compound & symmetry & case & functional & remark & result \\
\hline
PbTi$_{2}$O$_{6}$ & C2/m, monoclinic & native Pb interstitial, reservoirs: phases into which the host would decompose & r2SCAN with HSE06 band edges & further charges may be stable & charge-state +2 formation energy (E$_{F}$ at the VB maximum) -0.04 eV \\
Ba$_{2}$ZnN$_{2}$ & I4/mmm, tetragonal & missing N atom, at the chemical potential limit most favorable to the defect & r2SCAN with HSE06 band edges & further charges may be stable & charge-state 0 formation energy (E$_{F}$ at the VB maximum) 0.23 eV \\